Calculated properties

We ran HSE06 hybrid DFT on Ba8NiNb7O28 (space group Cm, No. 8) and found that its calculated energy gap is 2.2 eV.
When a (110)-oriented surface of PmAu5 (space group F-43m, No. 216) is calculated with r2SCAN meta-GGA, the workfunction is 4.5 eV.
When the (010) surface of TaSn2 (space group Fddd) is calculated with DFT-LDA, the workfunction is 4.4 eV.
We ran r2SCAN meta-GGA on perovskite sodium metaantimonate and found that its modulus of rigidity is 107 GPa and its Young's modulus of elasticity is 259 GPa.
When V2Cr2C3 (space group C2/m, No. 12) is calculated with DFT (PBEsol), the V/N is 9 Å³/atom.
We ran r2SCAN meta-GGA on ordered Hf0.5Zr0.5Se0.5S2.5 (space group Pm, No. 6) and found that its magnetization M is 0.0 μ_B/atom.
When the (10-13) surface of Ti2Nb3Mo4 (space group P-3m1) is calculated with r2SCAN meta-GGA, the surface energy per unit area is 2.5 J/m².
We ran r2SCAN meta-GGA on a (101)-oriented surface of YAg16Ga7B8S32 (space group I-4, No. 82) and found that its surface energy per unit area is 0.3 J/m².